Relaxed structures from a DFT study of SiH3(NMe2) adsorbed on Co(0001), with a full layer of H in fcc hollows

They can include metastable forms and reference structures, such as a clean host or a free molecule. Learned potentials proposed many of the starting structures, and made any amorphous part.

A slab (C2Co64H25NSi, net moment 115.7 μB), relaxed in r2SCAN+rVV10 with the first 32 atoms held:
93
Lattice="9.8533 0 0 -4.9267 8.5332 0 0 0 28" pbc="T T F"
Co 0 1.422 5
Co 2.463 1.422 5
Co 4.927 1.422 5
Co 7.39 1.422 5
Co -1.232 3.555 5
Co 1.232 3.555 5
Co 3.695 3.555 5
Co 6.158 3.555 5
Co -2.463 5.689 5
Co 0 5.689 5
Co 2.463 5.689 5
Co 4.927 5.689 5
Co -3.695 7.822 5
Co -1.232 7.822 5
Co 1.232 7.822 5
Co 3.695 7.822 5
Co 1.232 0.711 7.001
Co 3.695 0.711 7.001
Co 6.158 0.711 7.001
Co 8.622 0.711 7.001
Co 0 2.844 7.001
Co 2.463 2.844 7.001
Co 4.927 2.844 7.001
Co 7.39 2.844 7.001
Co -1.232 4.978 7.001
Co 1.232 4.978 7.001
Co 3.695 4.978 7.001
Co 6.158 4.978 7.001
Co -2.463 7.111 7.001
Co 0 7.111 7.001
Co 2.463 7.111 7.001
Co 4.927 7.111 7.001
Co -0.026 1.438 9.052
Co 2.438 1.437 9.052
Co 4.902 1.438 9.051
Co 7.366 1.438 9.052
Co -1.256 3.571 9.053
Co 1.206 3.571 9.052
Co 3.67 3.571 9.053
Co 6.134 3.571 9.055
Co -2.489 5.704 9.053
Co -0.025 5.706 9.056
Co 2.439 5.703 9.052
Co 4.902 5.704 9.055
Co -3.72 7.838 9.052
Co -1.256 7.836 9.054
Co 1.206 7.837 9.054
Co 3.67 7.838 9.052
Co 1.205 0.728 11.033
Co 3.672 0.73 11.026
Co 6.136 0.732 11.031
Co 8.599 0.725 11.033
Co -0.023 2.857 11.033
Co 2.437 2.861 11.036
Co 4.906 2.859 11.034
Co 7.364 2.859 11.041
Co -1.261 4.989 11.033
Co 1.211 4.989 11.032
Co 3.67 4.992 11.039
Co 6.136 4.992 11.039
Co -2.493 7.123 11.03
Co -0.026 7.129 11.046
Co 2.442 7.124 11.028
Co 4.903 7.126 11.038
H 2.444 0.015 11.941
H 4.912 0.034 11.95
H 7.364 0.012 11.948
H -0.023 4.283 11.948
H -1.267 6.404 11.948
H 1.22 6.404 11.945
H 9.834 0.011 11.964
H 1.214 2.146 11.966
H 6.136 2.143 11.971
H 8.6 2.146 11.962
H 3.673 2.151 11.952
H 2.442 4.279 11.968
H 4.905 4.279 11.963
H 7.369 4.278 11.969
H 3.676 6.413 11.962
H 6.133 6.412 11.964
H 0.58 5.141 14.157
H 2.107 7.016 14.151
H 3.943 0.997 14.325
H -2.52 7.619 14.39
H 6.429 0.113 14.471
H -1.136 5.4 14.488
N 0.039 7.139 14.494
C -0.128 5.72 14.761
C 1.395 7.596 14.751
Si -1.26 8.198 14.917
H 0.046 5.465 15.817
H 1.683 7.487 15.808
H -1.416 8.379 16.393

A slab (C2Co64H25NSi, net moment 115.7 μB), relaxed in r2SCAN+rVV10 with the first 32 atoms held:
93
Lattice="9.8533 0 0 -4.9267 8.5332 0 0 0 28" pbc="T T F"
Co 0 1.422 5
Co 2.463 1.422 5
Co 4.927 1.422 5
Co 7.39 1.422 5
Co -1.232 3.555 5
Co 1.232 3.555 5
Co 3.695 3.555 5
Co 6.158 3.555 5
Co -2.463 5.689 5
Co 0 5.689 5
Co 2.463 5.689 5
Co 4.927 5.689 5
Co -3.695 7.822 5
Co -1.232 7.822 5
Co 1.232 7.822 5
Co 3.695 7.822 5
Co 1.232 0.711 7.001
Co 3.695 0.711 7.001
Co 6.158 0.711 7.001
Co 8.622 0.711 7.001
Co 0 2.844 7.001
Co 2.463 2.844 7.001
Co 4.927 2.844 7.001
Co 7.39 2.844 7.001
Co -1.232 4.978 7.001
Co 1.232 4.978 7.001
Co 3.695 4.978 7.001
Co 6.158 4.978 7.001
Co -2.463 7.111 7.001
Co 0 7.111 7.001
Co 2.463 7.111 7.001
Co 4.927 7.111 7.001
Co -0.024 1.436 9.054
Co 2.438 1.435 9.053
Co 4.902 1.436 9.055
Co 7.366 1.436 9.054
Co -1.256 3.57 9.051
Co 1.208 3.571 9.054
Co 3.671 3.57 9.051
Co 6.134 3.571 9.054
Co -2.489 5.704 9.054
Co -0.023 5.703 9.054
Co 2.438 5.703 9.054
Co 4.903 5.705 9.053
Co -3.72 7.836 9.054
Co -1.258 7.837 9.054
Co 1.207 7.837 9.051
Co 3.671 7.836 9.053
Co 1.207 0.728 11.038
Co 3.674 0.726 11.038
Co 6.134 0.725 11.038
Co 8.598 0.725 11.036
Co -0.023 2.851 11.03
Co 2.441 2.851 11.032
Co 4.903 2.858 11.037
Co 7.366 2.858 11.036
Co -1.262 4.997 11.031
Co 1.209 4.992 11.036
Co 3.676 4.995 11.03
Co 6.135 4.991 11.035
Co -2.485 7.123 11.037
Co -0.03 7.13 11.033
Co 2.445 7.128 11.03
Co 4.901 7.125 11.039
H -0.034 4.272 11.931
H 2.455 4.268 11.935
H 1.207 6.428 11.934
H 2.442 0.012 11.96
H 4.908 0.011 11.967
H 7.37 0.015 11.961
H 9.832 0.014 11.967
H 3.674 2.148 11.966
H 6.138 2.146 11.964
H 8.597 2.144 11.96
H 1.217 2.151 11.966
H 4.907 4.277 11.96
H 7.367 4.276 11.96
H -1.246 6.414 11.967
H 3.669 6.408 11.966
H 6.138 6.411 11.963
H 3.467 4.88 14.139
H 2.284 6.985 14.14
H 0.016 2.92 14.354
H -1.184 5.057 14.36
H 2.602 3.379 14.485
N 1.415 5.111 14.508
H 0.553 7.026 14.494
C 2.678 4.434 14.755
C 1.495 6.541 14.758
Si -0.046 4.289 14.922
H 2.995 4.504 15.806
H 1.724 6.773 15.809
H -0.259 4.167 16.397

A slab (C2Co64H25NSi, net moment 115.7 μB), relaxed in r2SCAN+rVV10 with the first 32 atoms held:
93
Lattice="9.8533 0 0 -4.9267 8.5332 0 0 0 28" pbc="T T F"
Co 0 1.422 5
Co 2.463 1.422 5
Co 4.927 1.422 5
Co 7.39 1.422 5
Co -1.232 3.555 5
Co 1.232 3.555 5
Co 3.695 3.555 5
Co 6.158 3.555 5
Co -2.463 5.689 5
Co 0 5.689 5
Co 2.463 5.689 5
Co 4.927 5.689 5
Co -3.695 7.822 5
Co -1.232 7.822 5
Co 1.232 7.822 5
Co 3.695 7.822 5
Co 1.232 0.711 7.001
Co 3.695 0.711 7.001
Co 6.158 0.711 7.001
Co 8.622 0.711 7.001
Co 0 2.844 7.001
Co 2.463 2.844 7.001
Co 4.927 2.844 7.001
Co 7.39 2.844 7.001
Co -1.232 4.978 7.001
Co 1.232 4.978 7.001
Co 3.695 4.978 7.001
Co 6.158 4.978 7.001
Co -2.463 7.111 7.001
Co 0 7.111 7.001
Co 2.463 7.111 7.001
Co 4.927 7.111 7.001
Co -0.025 1.437 9.054
Co 2.439 1.436 9.051
Co 4.902 1.437 9.054
Co 7.365 1.436 9.051
Co -1.256 3.569 9.053
Co 1.206 3.569 9.054
Co 3.67 3.571 9.053
Co 6.133 3.571 9.053
Co -2.49 5.703 9.054
Co -0.025 5.703 9.051
Co 2.439 5.703 9.053
Co 4.901 5.703 9.054
Co -3.72 7.835 9.053
Co -1.257 7.836 9.055
Co 1.207 7.836 9.054
Co 3.67 7.836 9.054
Co 1.208 0.717 11.033
Co 3.67 0.724 11.037
Co 6.134 0.724 11.036
Co 8.598 0.717 11.03
Co -0.023 2.858 11.036
Co 2.444 2.861 11.031
Co 4.902 2.857 11.035
Co 7.359 2.863 11.03
Co -1.263 4.996 11.033
Co 1.213 4.994 11.03
Co 3.669 4.992 11.039
Co 6.136 4.989 11.037
Co -2.486 7.126 11.038
Co -0.025 7.124 11.037
Co 2.439 7.125 11.036
Co 4.901 7.127 11.038
H 1.223 2.134 11.935
H 8.587 2.138 11.93
H -0.025 4.295 11.933
H 2.442 0.014 11.966
H 4.906 0.012 11.964
H 7.365 0.011 11.96
H 9.838 0.017 11.966
H 3.675 2.144 11.961
H 6.134 2.143 11.959
H 2.436 4.275 11.966
H 4.906 4.278 11.962
H 7.375 4.28 11.968
H -1.251 6.41 11.967
H 1.211 6.414 11.96
H 3.673 6.413 11.966
H 6.136 6.412 11.959
H 2.212 2.794 14.141
H 0.99 4.877 14.139
H 8.653 0.769 14.358
H 7.411 2.883 14.355
H 1.375 1.278 14.493
N 0.156 2.988 14.506
H -0.743 4.885 14.483
C 1.431 2.336 14.758
C 0.207 4.419 14.754
Si 8.563 2.139 14.921
H 1.745 2.417 15.809
H 0.425 4.657 15.806
H 8.352 2.017 16.396

A slab (C2Co64H25NSi, net moment 113.7 μB), relaxed in r2SCAN+rVV10 with the first 32 atoms held:
93
Lattice="9.8533 0 0 -4.9267 8.5332 0 0 0 28" pbc="T T F"
Co 0 1.422 5
Co 2.463 1.422 5
Co 4.927 1.422 5
Co 7.39 1.422 5
Co -1.232 3.555 5
Co 1.232 3.555 5
Co 3.695 3.555 5
Co 6.158 3.555 5
Co -2.463 5.689 5
Co 0 5.689 5
Co 2.463 5.689 5
Co 4.927 5.689 5
Co -3.695 7.822 5
Co -1.232 7.822 5
Co 1.232 7.822 5
Co 3.695 7.822 5
Co 1.232 0.711 7.001
Co 3.695 0.711 7.001
Co 6.158 0.711 7.001
Co 8.622 0.711 7.001
Co 0 2.844 7.001
Co 2.463 2.844 7.001
Co 4.927 2.844 7.001
Co 7.39 2.844 7.001
Co -1.232 4.978 7.001
Co 1.232 4.978 7.001
Co 3.695 4.978 7.001
Co 6.158 4.978 7.001
Co -2.463 7.111 7.001
Co 0 7.111 7.001
Co 2.463 7.111 7.001
Co 4.927 7.111 7.001
Co 4.922 1.428 9.015
Co 7.364 1.43 9.013
Co 6.141 3.581 9.006
Co -2.488 5.699 9.029
Co -0.019 5.706 9.028
Co 2.45 5.707 9.031
Co 4.918 5.699 9.033
Co -1.248 7.814 9.018
Co 3.682 7.817 9.017
Co -0.025 1.448 9.068
Co 2.455 1.447 9.068
Co -1.227 3.558 9.052
Co 1.214 3.574 9.08
Co 3.654 3.557 9.053
Co 1.217 7.832 9.052
Co -3.71 7.856 9.052
H 1.216 2.263 10.329
Co 3.729 0.668 10.946
Co 8.551 0.671 10.943
Co 4.95 2.853 10.944
Co 7.327 2.85 10.944
Co -1.272 5.014 10.964
Co 1.212 5.038 10.989
Co 3.701 5.008 10.967
Co 6.138 4.998 11.046
Co -2.499 7.08 11.019
Co 4.923 7.082 11.017
Co 1.21 0.713 11.131
Co 6.135 0.715 11.07
Co 0.003 7.12 11.077
Co 2.424 7.114 11.063
Co -0.047 2.845 11.401
Co 2.467 2.847 11.4
H 3.812 2.068 11.851
H 8.461 2.067 11.858
H 4.903 4.247 11.906
H 7.382 4.252 11.897
H -0.049 4.388 11.914
H 2.476 4.387 11.919
H -1.251 6.429 11.948
H 3.681 6.427 11.938
H -2.42 8.497 11.865
H 4.847 8.497 11.864
H 6.142 2.135 11.956
H 1.213 6.413 12.032
H 6.138 6.408 12.014
H 0.004 8.532 12.007
H 2.422 8.527 11.984
H -0.346 2.741 12.969
H 2.769 2.726 12.966
Si 1.211 2.539 13.335
N 1.204 0.906 13.928
H 3.299 0.745 14.042
H 8.96 0.759 14.029
H -2.511 7.773 14.324
H 4.905 7.781 14.314
H 1.218 3.574 14.416
C -0.005 0.329 14.494
C 2.405 0.321 14.502
H -0.064 0.499 15.578
H 2.458 0.492 15.586

A slab (C2Co64H25NSi, net moment 98.7 μB), relaxed in rev-vdW-DF2 with the first 32 atoms held:
93
Lattice="9.8918 0 0 -4.9459 8.5665 0 0 0 28.1092" pbc="T T F"
Co 0 1.428 5.019
Co 2.473 1.428 5.019
Co 4.946 1.428 5.019
Co 7.419 1.428 5.019
Co -1.237 3.569 5.019
Co 1.237 3.569 5.019
Co 3.709 3.569 5.019
Co 6.182 3.569 5.019
Co -2.473 5.711 5.019
Co 0 5.711 5.019
Co 2.473 5.711 5.019
Co 4.946 5.711 5.019
Co -3.709 7.853 5.019
Co -1.237 7.853 5.019
Co 1.237 7.853 5.019
Co 3.709 7.853 5.019
Co 1.237 0.714 7.028
Co 3.709 0.714 7.028
Co 6.182 0.714 7.028
Co 8.656 0.714 7.028
Co 0 2.855 7.028
Co 2.473 2.855 7.028
Co 4.946 2.855 7.028
Co 7.419 2.855 7.028
Co -1.237 4.997 7.028
Co 1.237 4.997 7.028
Co 3.709 4.997 7.028
Co 6.182 4.997 7.028
Co -2.473 7.139 7.028
Co 0 7.139 7.028
Co 2.473 7.139 7.028
Co 4.946 7.139 7.028
Co 0 1.428 9.05
Co 2.471 1.428 9.05
Co 4.945 1.429 9.046
Co 7.418 1.429 9.047
Co -1.238 3.57 9.047
Co 1.235 3.571 9.047
Co 3.709 3.57 9.047
Co 6.181 3.57 9.047
Co -2.474 5.711 9.046
Co -0.001 5.712 9.048
Co 2.472 5.711 9.048
Co 4.945 5.711 9.047
Co -3.711 7.854 9.05
Co -1.237 7.853 9.047
Co 1.235 7.853 9.048
Co 3.708 7.853 9.047
Co 1.234 0.715 11.043
Co 3.709 0.713 11.025
Co 6.181 0.716 11.029
Co 8.652 0.713 11.026
Co -0.001 2.858 11.026
Co 2.471 2.859 11.026
Co 4.945 2.857 11.028
Co 7.416 2.857 11.028
Co -1.239 4.998 11.029
Co 1.235 4.998 11.03
Co 3.708 4.998 11.031
Co 6.181 4.997 11.029
Co -2.473 7.139 11.025
Co -0.002 7.139 11.03
Co 2.471 7.139 11.03
Co 4.942 7.139 11.026
H 3.7 2.144 11.943
H 8.65 2.145 11.942
H 1.236 2.158 11.948
H 6.175 6.431 11.943
H -2.468 8.563 11.945
H 4.932 8.559 11.949
H 4.942 0.004 11.952
H 7.411 0.003 11.951
H 6.178 2.144 11.954
H -0.006 4.288 11.951
H 2.468 4.284 11.955
H 4.941 4.286 11.953
H 7.415 4.286 11.954
H -1.242 6.426 11.951
H 1.231 6.428 11.954
H 3.706 6.428 11.955
H 3.509 0.808 14.15
H -2.65 7.269 14.15
H 8.729 0.675 14.386
H 0.069 2.813 14.386
N 1.448 0.594 14.539
H 2.653 2.326 14.514
H 5.499 7.25 14.514
C 2.722 1.26 14.779
C -3.436 7.724 14.779
Si -0.015 1.438 14.956
H 3.05 1.182 15.836
H -3.204 7.48 15.836
H -0.223 1.558 16.441

A slab (C2Co64H25NSi, net moment 100.5 μB), relaxed in vdW-DF2 with the first 32 atoms held:
93
Lattice="10.2031 0 0 -5.1016 8.8362 0 0 0 28.994" pbc="T T F"
Co 0 1.472 5.178
Co 2.55 1.472 5.178
Co 5.102 1.472 5.178
Co 7.652 1.472 5.178
Co -1.276 3.681 5.178
Co 1.276 3.681 5.178
Co 3.826 3.681 5.178
Co 6.377 3.681 5.178
Co -2.55 5.891 5.178
Co 0 5.891 5.178
Co 2.55 5.891 5.178
Co 5.102 5.891 5.178
Co -3.826 8.1 5.178
Co -1.276 8.1 5.178
Co 1.276 8.1 5.178
Co 3.826 8.1 5.178
Co 1.276 0.736 7.25
Co 3.826 0.736 7.25
Co 6.377 0.736 7.25
Co 8.928 0.736 7.25
Co 0 2.945 7.25
Co 2.55 2.945 7.25
Co 5.102 2.945 7.25
Co 7.652 2.945 7.25
Co -1.276 5.155 7.25
Co 1.276 5.155 7.25
Co 3.826 5.155 7.25
Co 6.377 5.155 7.25
Co -2.55 7.363 7.25
Co 0 7.363 7.25
Co 2.55 7.363 7.25
Co 5.102 7.363 7.25
Co -0.002 1.474 9.333
Co 2.548 1.474 9.333
Co 5.1 1.475 9.331
Co 7.649 1.474 9.332
Co -1.279 3.683 9.332
Co 1.273 3.684 9.332
Co 3.824 3.683 9.332
Co 6.374 3.683 9.333
Co -2.554 5.891 9.331
Co -0.003 5.892 9.334
Co 2.549 5.892 9.334
Co 5.099 5.891 9.332
Co -3.829 8.102 9.333
Co -1.277 8.101 9.331
Co 1.273 8.101 9.334
Co 3.823 8.101 9.332
Co 1.271 0.739 11.387
Co 3.825 0.738 11.373
Co 6.373 0.739 11.38
Co 8.922 0.737 11.374
Co 5.098 2.948 11.379
Co 7.647 2.948 11.379
Co -0.004 2.95 11.374
Co 2.547 2.951 11.375
Co -1.28 5.156 11.38
Co 1.272 5.156 11.381
Co 3.822 5.157 11.382
Co 6.373 5.156 11.38
Co -2.553 7.364 11.373
Co -0.004 7.366 11.381
Co 2.547 7.365 11.381
Co 5.095 7.364 11.376
H 2.552 -0.001 12.258
H 5.093 0.005 12.272
H 7.643 0.005 12.271
H 1.27 2.224 12.263
H 3.814 2.212 12.265
H 6.37 2.213 12.274
H 8.921 2.213 12.262
H -0.009 4.424 12.271
H 2.543 4.421 12.275
H 5.094 4.422 12.274
H 7.645 4.422 12.274
H -1.284 6.631 12.272
H 1.267 6.632 12.273
H 3.82 6.632 12.275
H 6.368 6.636 12.265
H 5.086 8.833 12.263
H 3.556 0.846 14.634
H -2.76 7.56 14.634
H 9.088 0.704 14.893
H 0.1 2.826 14.894
H 2.71 2.351 15.023
H 5.717 7.528 15.024
N 1.494 0.618 15.052
C 2.788 1.291 15.276
C -3.533 7.998 15.276
Si 0.02 1.462 15.465
H 3.13 1.205 16.319
H -3.285 7.746 16.319
H -0.204 1.59 16.934
